Relaxed structures from a DFT study of these cases:
- an N vacancy with added F near the interface of Si3N4 on Si(001)
- an N vacancy near the interface of Si3N4 on Si(001)

They can include metastable forms and reference structures, such as a clean host or a free molecule. Learned potentials proposed many of the starting structures, and made any amorphous part.

A periodic cell (FH18N71Si163, charge +2), relaxed in r2SCAN:
253
Lattice="11.5491 0 0 0 11.5491 0 0.5542 0.4135 28.1478" pbc="T T T"
N 6.846 3.539 0.008
Si 6.564 8.964 0.041
N 11.393 5.036 0.074
N 6.567 10.657 0.12
H 0.061 6.018 0.205
N 4.023 3.953 0.423
N 4.164 0.258 0.561
Si 9.718 0.463 0.796
Si 9.916 4.561 0.953
Si 9.718 8.474 0.963
Si 2.468 3.482 1.113
Si 5.621 3.814 1.185
Si 2.557 11.552 1.225
Si 2.817 7.747 1.33
Si 5.65 11.435 1.4
Si 5.216 7.849 1.545
Si 9.967 2.378 2.229
Si 2.129 5.684 2.348
Si 9.771 6.39 2.38
Si 5.883 5.815 2.503
Si 9.636 10.201 2.499
Si 5.994 1.94 2.571
Si 2.172 9.659 2.582
Si 2.276 1.839 2.701
Si 5.722 9.692 2.929
Si 8.038 2.17 3.73
Si 0.19 6.054 3.701
Si 0.214 2.154 3.79
Si 7.877 6.051 3.771
Si 0.106 9.891 3.771
Si 3.974 5.776 3.893
Si 7.825 9.859 3.962
Si 4.156 1.939 4.055
Si 3.848 9.749 4.226
Si 0.197 4.114 5.126
Si 7.942 4.084 5.131
Si 0.181 0.231 5.206
Si 7.908 0.279 5.24
Si 0.181 7.929 5.152
Si 4.062 3.932 5.317
Si 3.974 7.703 5.331
Si 7.865 7.888 5.252
Si 4.022 0.128 5.506
Si 9.847 4.053 6.529
Si 9.827 0.18 6.61
Si 2.082 4.028 6.58
Si 6.041 4.028 6.577
Si 5.953 7.84 6.621
Si 2.038 7.85 6.623
Si 9.825 7.857 6.559
Si 2.03 0.203 6.701
Si 6.031 0.184 6.7
Si 9.839 2.145 7.934
Si 9.838 5.945 7.949
Si 2.064 2.149 8.005
Si 6.002 2.14 7.999
Si 2.083 5.931 7.976
Si 5.992 5.924 7.981
Si 2.097 9.77 7.992
Si 6.004 9.757 8.003
Si 9.837 9.767 7.96
Si 4.037 2.146 9.313
Si 7.94 2.138 9.332
Si 4.037 5.947 9.306
Si 7.923 5.932 9.33
Si 4.048 9.762 9.329
Si 11.713 2.14 9.369
Si 0.187 5.924 9.353
Si 0.192 9.733 9.367
Si 7.931 9.727 9.361
Si 4.051 0.177 10.614
Si 7.949 0.173 10.623
Si 11.755 0.163 10.644
Si 7.921 4.044 10.735
Si 4.032 4.057 10.701
Si 4.05 7.832 10.72
Si 11.752 4.05 10.761
Si 0.215 7.809 10.764
Si 7.921 7.801 10.757
Si 6.001 0.188 11.922
Si 2.137 0.187 11.981
Si 9.853 11.677 12.011
Si 2.148 4.061 12.12
Si 5.958 4.059 12.06
Si 9.838 4.053 12.124
Si 2.154 7.798 12.144
Si 5.966 7.793 12.109
Si 9.844 7.755 12.143
Si 5.957 2.08 13.304
Si 9.895 2.062 13.338
Si 2.107 9.828 13.339
Si 6.026 9.833 13.273
Si 2.179 2.085 13.378
Si 9.823 9.746 13.365
Si 2.178 5.904 13.635
Si 5.946 5.883 13.577
Si 9.863 5.887 13.638
Si 7.912 2.01 14.563
Si 4.098 9.941 14.575
Si 11.82 2.07 14.725
Si 7.889 9.718 14.705
Si 11.739 9.757 14.717
Si 4.098 2.102 14.762
Si 7.868 5.823 14.963
Si 4.089 5.866 15.119
Si 11.823 5.864 15.063
Si 7.904 11.702 15.947
Si 4.17 8.152 15.993
Si 11.659 11.698 16.035
Si 7.993 3.72 16.12
Si 4.05 11.739 16.109
Si 7.81 7.853 16.182
Si 11.843 7.958 16.237
Si 0.36 3.795 16.339
Si 4.121 3.704 16.5
H 9.663 9.86 17.05
Si 9.727 0.669 17.343
Si 9.759 8.39 17.336
Si 9.903 3.139 17.394
Si 2.367 8.604 17.38
Si 2.027 11.652 17.408
Si 6.055 11.659 17.401
Si 5.932 8.478 17.521
Si 6.239 3.187 17.624
Si 2.17 3.125 17.905
N 6.103 10.1 18.206
N 2.068 10.131 18.279
N 1.767 1.464 18.484
N 6.286 1.515 18.453
N 2.853 7.427 18.542
H 11.857 7.784 18.742
N 5.681 7.355 18.83
N 6.635 4.302 18.938
H 6.433 6.678 18.929
H 6.833 10.084 18.932
N 9.785 3.905 18.989
F 10.284 6.288 19.117
N 3.997 5.039 19.383
Si 4.165 6.74 19.377
Si 1.432 7.234 19.481
Si 9.955 11.236 19.515
N 1.15 5.554 19.552
N 11.09 9.925 19.599
Si 8.186 4.046 19.682
Si 11.061 4.983 19.73
Si 9.756 8.773 19.651
Si 1.212 10.048 19.828
Si 0.885 1.425 20.03
Si 2.348 4.327 19.955
H 10.176 1.857 20.129
N 10.758 1.026 20.189
Si 6.379 1.666 20.208
Si 5.333 4.29 20.159
N 8.726 10.184 20.213
N 0.805 3.096 20.528
N 7.768 2.598 20.645
N 1.674 8.599 20.602
N 5.066 2.684 20.688
H 4.037 10.448 20.762
N 1.576 11.474 20.82
H 6.214 8.716 20.928
N 9.227 7.821 21.033
N 8.328 5.061 21.089
N 3.892 7.113 21.103
N 10.885 5.176 21.438
N 5.859 0.488 21.465
N 5.639 5.124 21.637
Si 3.027 8.465 21.617
N 2.919 4.404 21.681
H 6.396 5.794 21.66
Si 9.483 6.198 21.743
Si 8.349 9.258 21.656
N 3.891 10.174 21.745
N 6.609 9.177 21.75
Si 11.301 3.529 21.898
Si 8.314 3.585 21.975
Si 4.852 1.784 22.143
Si 4.089 5.682 22.123
Si 2.567 11.473 22.246
N 3.149 1.542 22.331
N 9.83 2.796 22.295
Si 5.717 10.525 22.299
H 11.547 8.751 22.369
Si 2.452 3.114 22.747
H 11.032 11.6 22.806
N 0.788 3.02 23.148
N 11.317 8.043 23.054
N 2.478 8.234 23.14
N 8.948 9.567 23.278
N 9.241 6.481 23.458
N 8.032 3.808 23.68
N 8.233 0.955 23.822
N 5.429 2.029 23.785
Si 9.157 2.418 23.831
N 4.145 5.969 23.848
Si 9.828 8.116 23.847
N 2.126 10.873 23.85
N 10.901 11.54 23.816
Si 1.154 7.504 23.853
N 1.373 5.849 23.974
N 6.042 10.825 23.987
H 0.538 5.331 24.2
Si 9.236 11.103 24.184
N 3.062 3.535 24.283
H 4.41 7.924 24.329
Si 6.599 0.905 24.419
Si 2.676 9.292 24.448
Si 8.367 5.335 24.471
Si 2.783 5.206 24.692
N 4.322 8.848 24.742
Si 11.98 2.773 24.787
Si 0.796 11.574 24.788
Si 5.436 5.665 24.943
N 7 6.293 24.855
N 10.281 2.522 25.041
Si 4.437 2.813 25.014
N 1.413 8.423 25.342
Si 5.59 9.786 25.315
N 1.279 1.523 25.526
N 10.111 8.414 25.569
N 5.203 4.16 25.728
N 11.94 4.127 25.837
N 8.816 10.859 25.862
N 9.097 4.898 25.998
N 6.587 1.028 26.166
Si 10.306 3.749 26.203
N 11.911 10.72 26.151
N 3.915 1.763 26.288
N 6.986 8.851 26.275
Si 11.668 9.04 26.268
N 2.788 5.338 26.433
Si 6.737 7.073 26.407
Si 8.826 9.241 26.354
N 5.149 6.542 26.519
N 4.761 10.619 26.522
Si 2.297 1.746 26.924
Si 8.009 0.412 27.023
Si 5.038 0.68 26.979
Si 4.419 5.075 27.017
H 4.077 10.068 27.025
Si 1.394 4.594 27.113
H 10.276 3.294 27.599
Si 8.563 5.096 27.658
N 7.754 6.588 27.663
Si 12.008 11.085 27.828
N 9.04 1.346 27.909
N 2.036 3.208 27.918
H 8.346 7.321 28.045
H 2.99 8.338 28.046
N 11.61 9.257 28.035
N 2.039 11.912 27.992
H 7.743 2.986 28.106
N 8.843 9.005 28.065

A periodic cell (FH18N71Si163, charge +1, net moment 1 μB), relaxed in r2SCAN:
253
Lattice="11.5491 0 0 0 11.5491 0 0.5542 0.4135 28.1478" pbc="T T T"
N 6.841 3.532 0.004
Si 6.563 8.958 0.046
N 11.384 5.036 0.063
N 6.559 10.649 0.114
H 0.067 6.011 0.215
N 4.02 3.952 0.421
N 4.161 0.253 0.557
Si 9.712 0.465 0.796
Si 9.912 4.56 0.955
Si 9.716 8.469 0.969
Si 2.465 3.483 1.115
Si 5.619 3.809 1.184
Si 2.553 11.546 1.225
Si 2.816 7.741 1.328
Si 5.647 11.43 1.399
Si 5.213 7.841 1.546
Si 9.967 2.376 2.22
Si 2.127 5.678 2.343
Si 9.771 6.385 2.375
Si 5.883 5.808 2.502
Si 9.634 10.204 2.491
Si 5.991 1.934 2.567
Si 2.172 9.656 2.576
Si 2.274 1.832 2.695
Si 5.721 9.689 2.925
Si 8.037 2.166 3.725
Si 0.189 6.053 3.701
Si 0.211 2.151 3.787
Si 7.876 6.046 3.77
Si 0.107 9.887 3.768
Si 3.972 5.772 3.891
Si 7.827 9.852 3.958
Si 4.152 1.934 4.052
Si 3.849 9.74 4.223
Si 0.197 4.108 5.12
Si 7.942 4.078 5.126
Si 0.182 7.925 5.148
Si 0.181 0.226 5.201
Si 7.906 0.273 5.234
Si 7.864 7.883 5.247
Si 4.061 3.927 5.311
Si 3.97 7.699 5.328
Si 4.021 0.123 5.501
Si 9.846 4.05 6.525
Si 9.827 0.174 6.606
Si 2.081 4.023 6.575
Si 6.038 4.024 6.573
Si 2.038 7.843 6.622
Si 5.951 7.834 6.618
Si 9.825 7.851 6.557
Si 2.03 0.197 6.699
Si 6.03 0.179 6.697
Si 9.839 2.141 7.93
Si 9.838 5.939 7.946
Si 2.063 2.144 8.002
Si 6.001 2.137 7.996
Si 2.081 5.924 7.974
Si 5.993 5.92 7.977
Si 2.095 9.761 7.99
Si 6.003 9.751 8
Si 9.836 9.76 7.957
Si 4.035 2.142 9.312
Si 7.94 2.134 9.33
Si 4.036 5.941 9.305
Si 7.922 5.927 9.327
Si 4.046 9.759 9.328
Si 11.713 2.135 9.367
Si 0.188 5.916 9.352
Si 0.192 9.728 9.367
Si 7.93 9.723 9.36
Si 4.05 0.174 10.615
Si 7.949 0.17 10.623
Si 11.752 0.158 10.644
Si 7.922 4.041 10.735
Si 4.033 4.053 10.703
Si 4.05 7.826 10.721
Si 11.751 4.044 10.763
Si 0.212 7.8 10.763
Si 7.92 7.794 10.756
Si 6.002 0.186 11.922
Si 2.136 0.184 11.982
Si 9.852 11.673 12.012
Si 9.838 4.048 12.125
Si 2.147 4.056 12.123
Si 5.959 4.054 12.062
Si 2.152 7.796 12.143
Si 5.966 7.791 12.111
Si 9.842 7.75 12.141
Si 5.959 2.077 13.309
Si 9.897 2.058 13.341
Si 2.108 9.824 13.341
Si 6.026 9.832 13.277
Si 2.18 2.079 13.384
Si 9.822 9.739 13.366
Si 2.179 5.9 13.637
Si 5.946 5.879 13.58
Si 9.863 5.881 13.64
Si 7.916 2.004 14.563
Si 4.096 9.941 14.573
Si 11.818 2.065 14.727
Si 7.891 9.715 14.705
Si 11.736 9.755 14.714
Si 4.099 2.095 14.764
Si 7.87 5.819 14.965
Si 4.089 5.865 15.121
Si 11.822 5.862 15.064
Si 4.17 8.155 15.996
Si 7.901 11.698 15.952
Si 11.666 11.691 16.04
Si 7.993 3.713 16.121
Si 4.048 11.733 16.118
Si 7.809 7.849 16.186
Si 11.847 7.957 16.238
Si 0.36 3.79 16.343
Si 4.121 3.697 16.501
H 9.669 9.855 17.056
Si 9.728 0.662 17.339
Si 9.761 8.383 17.333
Si 9.903 3.13 17.393
Si 2.366 8.602 17.379
Si 2.025 11.648 17.408
Si 6.055 11.653 17.397
Si 5.934 8.477 17.521
Si 6.239 3.182 17.622
Si 2.169 3.12 17.904
N 6.104 10.096 18.213
N 2.074 10.128 18.287
N 1.769 1.46 18.491
N 6.285 1.511 18.454
N 2.85 7.425 18.545
N 5.681 7.351 18.831
H 11.849 7.777 18.75
N 6.636 4.297 18.939
H 6.428 6.667 18.919
H 6.853 10.081 18.918
N 9.785 3.894 18.992
F 10.285 6.274 19.119
N 4 5.038 19.385
Si 4.164 6.739 19.376
Si 1.43 7.23 19.482
Si 9.955 11.231 19.511
N 1.152 5.551 19.556
Si 9.759 8.767 19.647
N 11.09 9.921 19.601
Si 8.187 4.039 19.682
Si 11.065 4.969 19.731
Si 1.212 10.045 19.826
Si 2.351 4.325 19.949
Si 0.882 1.421 20.027
H 10.174 1.85 20.131
N 10.755 1.019 20.194
Si 6.376 1.662 20.204
Si 5.335 4.287 20.159
N 8.725 10.177 20.21
N 0.796 3.093 20.525
N 7.766 2.593 20.647
N 1.67 8.594 20.606
N 5.066 2.682 20.69
H 4.034 10.442 20.76
N 1.573 11.47 20.823
H 6.217 8.72 20.919
N 9.229 7.816 21.033
N 8.327 5.056 21.089
N 3.892 7.11 21.105
N 10.884 5.17 21.439
N 5.857 0.484 21.464
N 5.639 5.12 21.638
Si 3.024 8.461 21.617
N 2.918 4.398 21.679
H 6.394 5.793 21.66
Si 9.483 6.192 21.741
N 6.609 9.173 21.747
Si 8.349 9.254 21.652
N 3.89 10.169 21.744
Si 11.299 3.523 21.897
Si 8.312 3.58 21.975
Si 4.851 1.78 22.142
Si 4.088 5.677 22.121
Si 2.565 11.469 22.244
N 3.148 1.538 22.33
N 9.828 2.792 22.296
Si 5.717 10.521 22.296
H 11.545 8.73 22.353
Si 2.451 3.109 22.745
H 11.029 11.596 22.805
N 0.788 3.013 23.145
N 11.317 8.04 23.057
N 2.477 8.23 23.141
N 8.947 9.562 23.276
N 9.239 6.476 23.457
N 8.029 3.803 23.68
N 8.231 0.95 23.821
N 5.427 2.024 23.784
Si 9.155 2.412 23.831
N 4.144 5.963 23.846
Si 9.827 8.112 23.846
N 2.125 10.869 23.849
N 10.899 11.535 23.814
Si 1.153 7.501 23.855
N 1.372 5.846 23.973
N 6.041 10.82 23.985
H 0.538 5.33 24.211
Si 9.234 11.097 24.185
N 3.06 3.531 24.281
H 4.41 7.919 24.323
Si 6.597 0.9 24.418
Si 2.676 9.289 24.449
Si 8.367 5.328 24.472
Si 2.782 5.202 24.691
N 4.322 8.842 24.739
Si 11.98 2.768 24.784
Si 0.794 11.57 24.788
Si 5.434 5.66 24.942
N 6.998 6.286 24.852
N 10.281 2.517 25.038
Si 4.435 2.808 25.014
N 1.412 8.421 25.343
Si 5.59 9.78 25.314
N 1.278 1.519 25.524
N 10.109 8.41 25.567
N 5.2 4.156 25.726
N 11.941 4.123 25.831
N 8.812 10.852 25.86
N 9.096 4.89 25.997
N 11.907 10.717 26.15
N 6.583 1.023 26.164
Si 10.307 3.742 26.203
N 3.912 1.758 26.286
N 6.983 8.844 26.271
Si 11.666 9.037 26.27
N 2.786 5.336 26.431
Si 6.736 7.068 26.405
Si 8.823 9.235 26.355
N 5.148 6.538 26.515
N 4.754 10.615 26.514
Si 2.294 1.742 26.925
Si 8.004 0.406 27.024
Si 5.034 0.675 26.979
Si 4.417 5.072 27.017
H 4.083 10.059 27.029
Si 1.391 4.591 27.111
H 10.288 3.281 27.594
Si 8.563 5.087 27.659
N 7.755 6.581 27.657
Si 12.002 11.085 27.828
N 9.034 1.344 27.903
N 2.033 3.205 27.915
H 8.344 7.313 28.044
H 2.992 8.335 28.043
N 11.605 9.255 28.034
N 2.037 11.907 27.988
H 7.743 2.98 28.109
N 8.841 8.998 28.064

A periodic cell (FH18N71Si163, charge +1, net moment 1 μB), relaxed in r2SCAN:
253
Lattice="11.5491 0 0 0 11.5491 0 0.5542 0.4135 28.1478" pbc="T T T"
Si 6.585 8.967 0.044
N 11.397 5.039 0.055
N 6.577 10.658 0.113
H 0.072 6.017 0.202
N 4.034 3.948 0.425
N 4.171 0.265 0.559
Si 9.72 0.469 0.792
Si 9.928 4.559 0.955
Si 9.728 8.477 0.966
Si 2.475 3.484 1.115
Si 5.636 3.811 1.184
Si 2.561 11.55 1.221
Si 2.825 7.743 1.32
Si 5.658 11.434 1.398
Si 5.225 7.846 1.539
Si 9.973 2.376 2.219
Si 2.132 5.679 2.337
Si 9.776 6.387 2.369
Si 5.889 5.812 2.498
Si 9.635 10.209 2.488
Si 6 1.936 2.566
Si 2.174 9.657 2.567
Si 2.275 1.832 2.692
Si 5.723 9.691 2.922
Si 8.041 2.165 3.726
Si 0.19 6.05 3.696
Si 0.211 2.148 3.787
Si 7.881 6.044 3.766
Si 0.107 9.885 3.764
Si 3.975 5.769 3.884
Si 4.155 1.933 4.047
Si 7.828 9.85 3.955
Si 3.848 9.739 4.216
Si 0.191 4.106 5.117
Si 7.938 4.077 5.124
Si 0.175 7.921 5.143
Si 0.175 0.222 5.198
Si 7.902 0.269 5.232
Si 7.86 7.88 5.243
Si 4.056 3.925 5.306
Si 3.963 7.697 5.32
Si 4.015 0.121 5.494
Si 9.839 4.046 6.526
Si 9.82 0.17 6.606
Si 2.074 4.019 6.57
Si 6.032 4.019 6.569
Si 2.03 7.836 6.615
Si 5.943 7.826 6.609
Si 9.818 7.846 6.556
Si 2.024 0.191 6.693
Si 6.022 0.173 6.692
Si 9.823 2.135 7.931
Si 9.824 5.935 7.948
Si 2.049 2.139 7.995
Si 5.988 2.131 7.991
Si 2.067 5.919 7.968
Si 5.979 5.915 7.974
Si 5.988 9.741 7.99
Si 2.08 9.754 7.981
Si 9.821 9.755 7.957
Si 4.019 2.134 9.303
Si 7.92 2.124 9.332
Si 4.02 5.932 9.299
Si 7.904 5.92 9.33
Si 4.03 9.744 9.315
Si 11.7 2.129 9.364
Si 11.724 5.911 9.351
Si 7.909 9.712 9.355
Si 11.729 9.72 9.362
Si 4.026 0.158 10.595
Si 7.915 11.704 10.622
Si 11.734 11.699 10.638
Si 4.01 4.042 10.696
Si 7.895 4.032 10.736
Si 4.025 7.816 10.715
Si 11.734 4.037 10.76
Si 7.897 7.789 10.759
Si 11.745 7.795 10.763
Si 5.959 11.719 11.919
Si 2.122 11.716 11.969
Si 9.826 11.652 11.995
Si 2.129 4.045 12.122
Si 5.926 4.045 12.063
Si 9.816 4.037 12.116
Si 9.824 7.745 12.139
Si 2.132 7.786 12.147
Si 5.935 7.785 12.108
Si 9.857 2.035 13.314
Si 5.905 2.062 13.306
Si 2.087 9.817 13.343
Si 5.975 9.821 13.284
Si 2.161 2.059 13.369
Si 9.809 9.732 13.37
Si 2.152 5.887 13.641
Si 5.906 5.877 13.577
Si 9.84 5.87 13.63
Si 7.872 1.978 14.53
Si 4.054 9.936 14.607
Si 11.784 1.998 14.677
Si 7.857 9.714 14.679
Si 11.727 9.741 14.726
Si 4.055 2.091 14.786
Si 7.837 5.816 14.942
Si 11.79 5.821 15.059
Si 4.058 5.886 15.139
Si 7.885 11.687 15.933
Si 7.918 3.696 16.07
Si 7.756 7.854 16.149
Si 4.088 8.17 16.062
Si 11.643 11.674 16.062
Si 11.793 7.931 16.23
Si 4.02 11.738 16.151
Si 11.859 3.699 16.28
Si 4.103 3.718 16.515
H 9.628 9.854 17.081
Si 9.801 3.047 17.3
Si 9.697 8.377 17.299
Si 9.691 0.578 17.371
Si 6.055 11.676 17.397
Si 5.922 8.533 17.506
Si 2.26 8.564 17.466
Si 1.999 11.664 17.452
Si 6.211 3.182 17.629
Si 2.142 3.189 17.921
N 6.117 10.132 18.211
N 2.003 10.131 18.332
N 1.764 1.518 18.536
N 6.287 1.526 18.462
F 11.796 5 18.476
H 11.314 6.692 18.52
N 2.777 7.375 18.615
N 5.704 7.44 18.841
N 9.606 3.886 18.889
N 6.617 4.301 18.938
H 6.856 10.122 18.936
H 6.459 6.771 18.964
N 11.518 7.228 19.343
N 4.122 5.13 19.391
Si 4.212 6.832 19.393
Si 10.241 8.344 19.578
Si 9.847 11.122 19.594
Si 8.116 4.024 19.705
Si 11.039 4.338 19.722
N 11.042 9.875 19.719
Si 1.576 7.046 19.85
Si 1.18 10.034 19.892
Si 0.797 1.393 20.01
Si 2.515 4.692 19.973
N 10.708 0.941 20.176
Si 6.386 1.637 20.221
Si 5.376 4.29 20.195
H 10.076 1.729 20.251
N 0.508 3.095 20.449
N 8.519 10.505 20.384
N 7.738 2.609 20.696
N 5.072 2.687 20.693
N 1.747 8.632 20.682
H 4.056 10.465 20.789
N 1.548 11.495 20.852
N 9.265 7.827 20.956
H 6.202 8.682 20.956
N 8.341 5.057 21.088
N 3.972 7.167 21.145
N 10.914 5.151 21.25
N 5.847 0.487 21.475
Si 8.373 9.314 21.553
N 2.98 4.436 21.698
N 5.686 5.127 21.673
H 6.444 5.798 21.68
Si 9.518 6.214 21.664
Si 3.097 8.522 21.678
N 6.616 9.129 21.775
N 3.913 10.205 21.776
Si 11.259 3.544 21.958
Si 8.283 3.603 22.008
Si 4.856 1.782 22.145
Si 4.156 5.723 22.162
N 3.145 1.568 22.327
N 9.804 2.823 22.336
Si 5.767 10.512 22.299
Si 2.565 11.493 22.26
H 11.588 8.804 22.411
Si 2.496 3.145 22.752
H 11.043 11.574 22.788
N 11.354 8.044 23.037
N 0.819 3.037 23.117
N 2.531 8.229 23.184
N 8.969 9.543 23.243
N 9.301 6.45 23.407
N 8.01 3.816 23.714
N 8.235 0.957 23.828
N 5.43 2.025 23.787
Si 9.846 8.115 23.813
N 10.906 11.541 23.799
Si 9.136 2.422 23.866
N 4.188 5.985 23.875
Si 1.181 7.52 23.865
N 2.135 10.876 23.86
N 1.397 5.861 23.983
N 6.065 10.821 23.993
Si 9.236 11.08 24.151
N 3.081 3.556 24.291
H 0.579 5.368 24.319
Si 6.603 0.901 24.422
H 4.428 7.929 24.365
Si 8.405 5.348 24.464
Si 2.698 9.302 24.484
Si 2.814 5.229 24.704
Si 12.004 2.779 24.771
N 4.34 8.848 24.788
Si 0.791 11.574 24.784
N 7.042 6.309 24.858
N 10.305 2.538 25.031
Si 4.455 2.817 25.02
Si 5.484 5.664 24.961
Si 5.616 9.791 25.326
N 1.421 8.436 25.356
N 1.293 1.526 25.508
N 10.121 8.409 25.551
N 5.228 4.159 25.733
N 11.973 4.137 25.815
N 8.818 10.854 25.839
N 9.132 4.91 25.995
N 11.899 10.73 26.149
N 6.595 1.037 26.166
Si 10.34 3.76 26.202
N 3.924 1.769 26.286
N 7.001 8.853 26.279
Si 11.665 9.047 26.269
Si 8.839 9.24 26.341
N 2.813 5.351 26.441
Si 6.77 7.08 26.417
N 5.19 6.533 26.53
N 4.776 10.631 26.522
Si 2.305 1.747 26.918
Si 8.021 0.409 27.013
Si 5.049 0.69 26.984
Si 4.444 5.075 27.026
H 4.11 10.072 27.039
Si 1.414 4.599 27.111
H 10.332 3.287 27.588
Si 8.586 5.093 27.659
N 7.789 6.592 27.667
Si 12.011 11.091 27.828
N 9.056 1.349 27.884
N 2.046 3.209 27.909
H 8.386 7.323 28.047
H 3.002 8.334 28.035
N 11.619 9.262 28.033
N 2.048 11.912 27.978
H 7.752 2.989 28.094
N 7.409 3.956 28.144
N 8.862 9.012 28.054
